DFT results

Calculations on MgPdRh2Sc4 in R-3m with r²SCAN yield a rigidity modulus of 38.5 GPa, a Young's modulus of elasticity of 103 GPa, a ν of 0.34, a D_calc of 5.95 g cm⁻³, a B of 110 GPa and a universal elastic anisotropy index of 0.00.
With r²SCAN, we obtain for CaTaSbO6 in P-31c a rigidity modulus of 53.5 GPa, a Young's modulus of elasticity of 138 GPa, a ν of 0.29, a D_calc of 6.05 g cm⁻³, a B of 95.3 GPa and a universal elastic anisotropy index of 0.95.
Calculations on AuBa2O3 in Cmcm with r²SCAN yield a rigidity modulus of 34.9 GPa, a Young's modulus of elasticity of 91.0 GPa, a ν of 0.31, a D_calc of 7.77 g cm⁻³, a B of 72.9 GPa and a universal elastic anisotropy index of 0.64.
Calculations on CuNiSiSr in P-3m1 with r²SCAN yield a rigidity modulus of 39.3 GPa, a Young's modulus of elasticity of 101 GPa, a ν of 0.28, a D_calc of 5.24 g cm⁻³, a B of 74.4 GPa and a universal elastic anisotropy index of 2.5.
With r²SCAN, we obtain for ordered Ba0.3Ca0.7 in C2/m a rigidity modulus of 7.5 GPa, a Young's modulus of elasticity of 19.0 GPa, a ν of 0.27, a D_calc of 2.34 g cm⁻³, a B of 13.5 GPa and a universal elastic anisotropy index of 4.4.
Calculations on Al3Ge2Y2 in C2/m with r²SCAN yield a rigidity modulus of 61.4 GPa, a Young's modulus of elasticity of 148 GPa, a ν of 0.21, a D_calc of 4.85 g cm⁻³, a B of 84.7 GPa and a universal elastic anisotropy index of 0.21.
Calculations on GeS5Sc5 in C2/m with r²SCAN yield a rigidity modulus of 58.3 GPa, a Young's modulus of elasticity of 142 GPa, a ν of 0.22, a D_calc of 3.48 g cm⁻³, a B of 83.3 GPa and a universal elastic anisotropy index of 0.37.
Calculations on MoPd in Pmma with r²SCAN yield a rigidity modulus of 101 GPa, a Young's modulus of elasticity of 266 GPa, a ν of 0.32, a D_calc of 11.2 g cm⁻³, a B of 247 GPa and a universal elastic anisotropy index of 0.61.
With r²SCAN, we obtain for LaAg2Au2 in I4/mmm a rigidity modulus of 21.6 GPa, a Young's modulus of elasticity of 60.1 GPa, a ν of 0.39, a D_calc of 11.2 g cm⁻³, a B of 90.5 GPa and a universal elastic anisotropy index of 2.2.
Calculations on ordered CuIn0.5Al0.5SeS in P1 with r²SCAN yield a rigidity modulus of 29.2 GPa, a Young's modulus of elasticity of 77.1 GPa, a ν of 0.32, a D_calc of 4.78 g cm⁻³, a B of 72.7 GPa and a universal elastic anisotropy index of 0.84.
With r²SCAN, we obtain for InMg8Pd2 in C2/m a rigidity modulus of 26.3 GPa, a Young's modulus of elasticity of 67.8 GPa, a ν of 0.29, a D_calc of 3.98 g cm⁻³, a B of 51.9 GPa and a universal elastic anisotropy index of 0.92.
With r²SCAN, we obtain for Mg4In7Sn in P-1 a rigidity modulus of 11.6 GPa, a Young's modulus of elasticity of 32.1 GPa, a ν of 0.38, a D_calc of 5.86 g cm⁻³, a B of 45.7 GPa and a universal elastic anisotropy index of 0.17.